Computed values

orthorhombic W3Y2O12
functional: DFT (r2SCAN)
D_calc: 4.27 g/cm3
energy relative to competing phases: 17 meV/atom
cohesive energy (E_coh): 6.74 eV atom⁻¹
expt.: density 4.4 g/cm³

intermetallic TiRhZn (P-3m1)
functional: DFT (r2SCAN)
D_calc: 8.30 g/cm3
energy relative to competing phases: 26 meV/atom
cohesive energy (E_coh): 4.51 eV atom⁻¹
total DOS at the Fermi energy: 0.46 per eV per atom

Fe5Ir4 (R-3m)
functional: DFT (r2SCAN)
D_calc: 14.65 g/cm3
energy relative to competing phases: 124 meV/atom
cohesive energy (E_coh): 5.83 eV atom⁻¹
total DOS at the Fermi energy: 0.81 per eV per atom

Na2SiO3 (Cmc2_1)
functional: DFT (r2SCAN)
D_calc: 2.65 g/cm3
energy relative to competing phases: -46 meV/atom
cohesive energy (E_coh): 5.11 eV atom⁻¹
expt.: density 2.61 g/cm³ (orthorhombic, 293 K)

BiPtS (bismuth platinum sulfide) (P2_13)
functional: DFT (r2SCAN)
D_calc: 11.30 g/cm3
energy relative to competing phases: 57 meV/atom
cohesive energy (E_coh): 4.00 eV atom⁻¹
total DOS at the Fermi energy: 0.47 per eV per atom

MnP-type PtGe
functional: DFT (PBEsol)
D_calc: 13.75 g/cm3
energy relative to competing phases: -43 meV/atom
total DOS at the Fermi energy: 0.25 per eV per atom

La5V3O7S6 (Pmmn)
functional: r²SCAN+rVV10
D_calc: 5.51 g/cm3
energy relative to competing phases: -31 meV/atom
cohesive energy (E_coh): 6.39 eV atom⁻¹

wolframite InTaO4 (P2/c)
functional: r²SCAN+rVV10
D_calc: 8.31 g/cm3
energy relative to competing phases: -62 meV/atom
cohesive energy (E_coh): 6.41 eV atom⁻¹

Ca2AuN (calcium gold nitride) (Cmcm)
functional: DFT (r2SCAN)
D_calc: 6.15 g/cm3
energy relative to competing phases: -38 meV/atom
cohesive energy (E_coh): 4.01 eV atom⁻¹
total DOS at the Fermi energy: 0.08 per eV per atom

ScHfSn (P4/nmm)
functional: DFT (r2SCAN)
D_calc: 8.12 g/cm3
energy relative to competing phases: 6 meV/atom
cohesive energy (E_coh): 5.11 eV atom⁻¹
total DOS at the Fermi energy: 0.52 per eV per atom

intermetallic Ca2PdGa3 (Cm)
functional: DFT (r2SCAN)
D_calc: 5.30 g/cm3
energy relative to competing phases: -7 meV/atom
cohesive energy (E_coh): 3.49 eV atom⁻¹
total DOS at the Fermi energy: 0.32 per eV per atom

SnPt3C32S16F48 (P-1), ISPIN = 1
functional: r²SCAN+D4
D_calc: 2.87 g/cm3

potassium-intercalated graphite (KC8)
functional: DFT (r2SCAN)
D_calc: 1.99 g/cm3
energy relative to competing phases: -19 meV/atom
cohesive energy (E_coh): 6.91 eV atom⁻¹
total DOS at the Fermi energy: 0.20 per eV per atom

intermetallic Ti5CuSn3 (P6_3/mcm)
functional: DFT (PBEsol)
D_calc: 7.02 g/cm3
energy relative to competing phases: -12 meV/atom
total DOS at the Fermi energy: 0.99 per eV per atom

InNb3O9 (indium niobium oxide) (P2_1)
functional: DFT (r2SCAN)
D_calc: 5.26 g/cm3
energy relative to competing phases: 86 meV/atom
cohesive energy (E_coh): 6.26 eV atom⁻¹

NaAgO (sodium silver oxide) (I4/mmm)
functional: DFT (r2SCAN)
D_calc: 4.77 g/cm3
energy relative to competing phases: -37 meV/atom
cohesive energy (E_coh): 3.17 eV atom⁻¹

ZrTi3N4 (zirconium titanium nitride) (Pm-3m)
functional: DFT (r2SCAN)
D_calc: 5.89 g/cm3
energy relative to competing phases: 74 meV/atom
cohesive energy (E_coh): 6.73 eV atom⁻¹
total DOS at the Fermi energy: 0.41 per eV per atom

intermetallic ZrCuCd (P4/nmm)
functional: DFT (r2SCAN)
D_calc: 8.13 g/cm3
energy relative to competing phases: 86 meV/atom
cohesive energy (E_coh): 3.65 eV atom⁻¹
total DOS at the Fermi energy: 0.64 per eV per atom

FePd5As (iron palladium arsenide) (P4/mmm)
functional: DFT (r2SCAN)
D_calc: 10.27 g/cm3
energy relative to competing phases: -20 meV/atom
cohesive energy (E_coh): 4.31 eV atom⁻¹
total DOS at the Fermi energy: 0.26 per eV per atom

PbNb12Se16 (lead niobium selenide) (P-1)
functional: r²SCAN+rVV10
D_calc: 7.09 g/cm3
energy relative to competing phases: 13 meV/atom
cohesive energy (E_coh): 5.38 eV atom⁻¹
total DOS at the Fermi energy: 0.16 per eV per atom

FeSi35C36 (P3m1)
functional: DFT (r2SCAN)
D_calc: 3.27 g/cm3
energy relative to competing phases: 50 meV/atom
cohesive energy (E_coh): 6.38 eV atom⁻¹
total DOS at the Fermi energy: 0.04 per eV per atom

intermetallic LaNi4Pt (Cmmm)
functional: r²SCAN+rVV10
D_calc: 10.71 g/cm3
energy relative to competing phases: -24 meV/atom
cohesive energy (E_coh): 5.44 eV atom⁻¹
total DOS at the Fermi energy: 0.67 per eV per atom

Pd5ZnSe (palladium zinc selenide) (P4/mmm)
functional: DFT (r2SCAN)
D_calc: 10.25 g/cm3
energy relative to competing phases: -15 meV/atom
cohesive energy (E_coh): 3.83 eV atom⁻¹
total DOS at the Fermi energy: 0.25 per eV per atom

rhombohedral SmOF
functional: DFT (r2SCAN)
D_calc: 7.23 g/cm3
energy relative to competing phases: -50 meV/atom
expt.: SmOF (phase not stated): density 7.17 g/cm³